Computed values

We ran r2SCAN+D3(BJ) on a sheet of Hf2ZrTaS8 (C2/m) (2 layers) and found that its work function Φ is 5.28 eV.
We ran r²SCAN on substitutional Be on the Al site (BeAl) in A15 triniobium aluminide (Pm-3n, cubic) (1/8 substitution) and found that its mean density of states in a window of roughly ±0.4 eV centred on E_F is 1.175 states/eV per atom.
When Ti3ZrCd8O16 (P2, monoclinic) is calculated with LDA (remark: doubtful: it includes the strain energy of another functional's geometry), the mixing enthalpy with respect to P4322 Cd2TiO4 and P4322 Cd2ZrO4 is 2.977 meV/atom.
When the (100) surface of MgSO4 (I-4) (10.4 Å film) is calculated with r2SCAN+D3(BJ), the EA is 2.98 eV.
When a sheet of TaWMoSe6 (Cm) (1 layer) is calculated with HSE06+D3(BJ) (remark: doubtful: it includes the strain energy of another functional's geometry), the E_form is -0.57 eV per atom.
When substitutional Co on the Si site (CoSi) in nickel monosilicide (Pmmn, orthorhombic) (25% Co doping) is calculated with GGA-PBEsol, the a is 2.533 angstrom, the length of lattice vector b is 3.482 angstrom, the c-axis length is 4.865 angstrom, the mean dopant–neighbour distance over the 6 closest atoms is 2.447 angstrom and the lattice volume change on a per-atom basis is -5.243 %.
When the (010) face of lithium metatantalate (Cmcm, orthorhombic) (15.1 Å thick) is calculated with GGA-PBEsol, the specific surface energy is 3.14 J/m^2.
When Nb2N3 (Pnma, orthorhombic) is calculated with r2SCAN+SOC (remark: doubtful: it includes the strain energy of another functional's geometry), the E_form is -1.13 eV per atom.
When the (101) face of CuRh5Fe4 (P4/mmm, tetragonal) (8.8 Å thick) is calculated with PET-OMat-S (machine-learned potential), the specific surface energy is 2.24 J/m^2.
When TiZnBaSe4 (P4/nbm, tetragonal) is calculated with PET-OMat-S (machine-learned potential), the E_form is -1.26 eV per atom.
We ran GGA-PBEsol on Ba3Sr3Mg3ZnHg2N3 (Pmmm) and found that its crystal density is 5.499 g/cm^3, its mean distance to the closest neighbouring atom is 2.615 angstrom, its a is 4.143 angstrom, its length of lattice vector b is 5.483 angstrom, its c-axis length is 16.70 angstrom and its average nearest-neighbor distance around Zn (CN = 8) is 3.403 angstrom.
We ran GGA-PBEsol on barium copper sulfide fluoride (P4/nmm, tetragonal) and found that its E_form is -2.11 eV per atom.